{"formula": "zinc blende SiGe", "sg": "F-43m, cubic", "case": "fluorine interstitial complexed with a tin dopant on a germanium site, an ordered alloy, charge -1, atom: Sn with 4 Si at 2.55 to 2.63 Å, part of the defect", "xc": "HSE06 ΔSCF on r2SCAN geometries", "remark": "such values missed their lab check, which had only other elements; the reference defect: metastable, as the same atoms form a lower defect; one k-point can split like atoms by about 0.3 eV", "core-level Sn 3d binding-energy shift (relative to Sn on Ge's site at charge 0) [eV]": -0.59}
{"formula": "cubic Y2O3", "sg": "Ia-3", "case": "Sn on Y's site, charge -1, on the Y site with 6 O at 2.28 Å, atom: Sn with 6 O at 2.37 to 2.55 Å, part of the defect", "xc": "HSE06 ΔSCF on r2SCAN geometries", "remark": "such values missed their lab check, which had only other elements", "core-level Sn 3d binding-energy shift (relative to Sn on Y's site at charge +1) [eV]": -1.43}
{"formula": "monoclinic hafnium dioxide", "sg": "P2_1/c, monoclinic", "case": "tin dopant on a hafnium site complexed with a silicon dopant on a hafnium site, charge -2, atom: Sn with 7 O at 2.12 to 2.56 Å, part of the defect", "xc": "HSE06 ΔSCF on r2SCAN geometries", "remark": "such values missed their lab check, which had only other elements", "core-level Sn 3d binding-energy shift (relative to Sn on Hf's site at charge 0) [eV]": -1.86}
{"formula": "diamond cubic elemental silicon", "sg": "Fd-3m, cubic", "case": "substitutional tellurium atom complexed with a substitutional tin atom, charge +2, atom: Sn with 3 Si at 2.52 Å and 1 Te at 2.83 Å, part of the defect", "xc": "PBEsol ΔSCF on r2SCAN geometries", "remark": "such values missed their lab check, which had only other elements; one k-point can split like atoms by about 0.3 eV", "core-level Sn 3d binding-energy shift (relative to Sn on Si's site at charge 0) [eV]": 1.10}
{"formula": "non-crystalline Al2O3 on (001)-oriented SnO", "case": "Sn atom (bonded to 4 O at 2.21 to 2.29 Å; 1.7 Å into the SnO from the interface) in a stack", "xc": "PBEsol ΔSCF on HSE06+D3(BJ) geometries", "remark": "atoms' shifts narrowly missed their lab check; one small model of the interface", "core-level Sn 3d binding-energy shift (relative to the mean line inside the SnO) [eV]": 0.12, "initial-state part of the Sn 3d shift (relative to the mean line inside the SnO) [eV]": -0.15, "final-state (screening) part of the Sn 3d shift (relative to the mean line inside the SnO) [eV]": 0.27}
{"formula": "tetragonal rutile stannic oxide", "case": "osmium dopant on a tin site, charge +2, atom: Sn with 6 O at 2.04 to 2.25 Å, 3.8 Å from the defect", "xc": "r2SCAN ΔSCF", "remark": "such values missed their lab check, which had only other elements", "core-level Sn 3d binding-energy shift (relative to the perfect crystal) [eV]": 0.76, "initial-state part of the Sn 3d shift (relative to the perfect crystal) [eV]": 0.82, "final-state (screening) part of the Sn 3d shift (relative to the perfect crystal) [eV]": -0.06}
{"formula": "indium gallium zinc oxide", "sg": "P2/m, monoclinic", "case": "zinc antisite on the gallium site complexed with a tin dopant on a gallium site, Ga and Zn ordered in rows, charge 0, atom: Sn with 5 O at 1.96 to 2.07 Å, part of the defect", "xc": "PBEsol ΔSCF on r2SCAN geometries", "remark": "such values missed their lab check, which had only other elements", "core-level Sn 3d binding-energy shift (relative to Sn on Ga's site at charge +1) [eV]": -0.52}
{"formula": "alpha-SnO", "sg": "P4/nmm", "case": "interstitial H next to interstitial H, charge 0, atom: Sn with 4 O at 2.20 Å, 2.3 Å from the defect", "xc": "HSE06 ΔSCF on r2SCAN geometries", "remark": "such values missed their lab check, which had only other elements", "core-level Sn 3d binding-energy shift (relative to the perfect crystal) [eV]": -0.14}